First-principles data

Within PW91, the neutral point defect B_i in hollandite-type Ir4KO8 (I4/m, tetragonal) (26-atom simulation cell) is found to have an electronic density of states near the Fermi level (within about 0.4 eV) of 0.464 states/eV per atom.

A neutral Sc vacancy in ScAlN2 (P-4m2) (32-atom cell) was studied in DFT-r2SCAN, where its net spin magnetization integrated over the cell equals 3 μB and its highest spin moment of any atom equals 0.467 μB.